First-principles data

According to HSE06@PBE, Mg2BeZn3Te6 (space group P3m1, #156) has a calculated band gap of 2.42 eV.

According to r²SCAN+D3(BJ)-ATM, Ru2Cl3Br3 (space group Pm, #6) has a calculated band gap of 0.00 eV.

According to PBE, Cs2AgYCl6 (space group P4/mmm, #123) has a calculated band gap of 0.91 eV.

According to HSE06@PBE, In2SeS (space group Pmn21) (at 2 GPa) has a calculated band gap of 1.14 eV.

At the LAK level, a sheet of NiClI shows a calculated band gap of 1.12 eV.

At the HSE06@PBE level, KLaAu4O8 (space group I-4, #82) shows a calculated band gap of 3.23 eV.

According to PW91, NiIr (space group Pm-3m, #221) (external pressure of 1.5 GPa) has a calculated band gap of 0.00 eV.

At the HSE06 level, In2GaP3 (space group I-4m2) shows a calculated band gap of 1.70 eV.